DFT results

Within DFT (r2SCAN), Ga2InN5Sc2 [C2/m] (remark: doubtful) is found to have a hole mass (harmonic mean over directions) of 0.675 m_e.

Within DFT (PBEsol), the (001) surface of RhAsS [P213] (14.4 Å film) is found to have a calculated band gap of 0.27 eV. As measured, bulk RhAsS (phase not stated) has a band gap of 1.2 eV.

Pb4S2SeTe [C2] was studied in hybrid DFT (HSE06), where its calculated widest gap near the Fermi level equals 0.905 eV and its calculated gap between filled and empty levels equals 0.905 eV.

Neutral yttrium on the indium site in C2InSnY4 [P-6m2] (calculated in a cell of 32 atoms) was studied in DFT (PBEsol), where its density of states within about 0.4 eV of the Fermi level equals 0.549 states/eV per atom.

the (100) C2Nb2Zr surface [Immm] (film thickness 4.8 Å) was studied in HSEsol, where its density of states within about 0.2 eV of the Fermi level equals 0.532 states/eV per atom.

the (010) Ru3TaTi2 surface [Cmmm] (film thickness 13.0 Å) was studied in DFT (LDA), where its density of states within about 0.2 eV of the Fermi level equals 0.646 states/eV per atom.

Within DFT (PBEsol), the (11-20) C4Hf2TiW surface [R3m] (film thickness 6.3 Å) is found to have a surface energy of 3.46 J/m².

AsBa2BiZn [P2_1/m] was studied in hybrid DFT (HSE06), where its calculated band gap equals 0.82 eV.

Within DFT (PBEsol), the (010) As2GaIn3N2 surface [Cm] (film thickness 3.8 Å) is found to have an ionization energy of 5.34 eV.

W substituting for Ni in Ni [Fm-3m] (6.25% W) was studied in DFT (PBEsol) (remark: doubtful), where its net spin moment of the cell equals 4.56 μB.

Al8Fe3NiZr6 [P-1] (far configuration) was studied in DFT (r2SCAN) (remark: not the ground state; doubtful: two programs disagree under PBEsol), where its net spin moment of the cell equals 7.843 μB and its largest spin moment on one atom equals 2.830 μB.

Within DFT (PBEsol), CuPt3Co4O8 [R-3m] (remark: doubtful) is found to have a density of states within about 0.4 eV of the Fermi level of 0.423 states/eV per atom.

NbW5CN5 [Pm] was studied in DFT (PBEsol), where its volume equals 10.2 Å³ per atom.

Within r2SCAN+rVV10, the (001) Ni2PPd surface [Cmcm] (film thickness 6.5 Å) is found to have a work function of 4.06 eV.

Within DFT (PBEsol), the (110) AlIn3Pd4 surface [P4/mmm] (film thickness 8.9 Å) is found to have a density of states within about 0.2 eV of the Fermi level of 0.394 states/eV per atom.

A neutral arsenic monovacancy (site 3 of 7) in Al2As7Ga4In [R3m] (calculated in a cell of 42 atoms) was studied in hybrid DFT (HSE06) (remark: doubtful), where its net spin moment of the cell equals 0.500 μB and its largest spin moment on one atom equals 0.056 μB.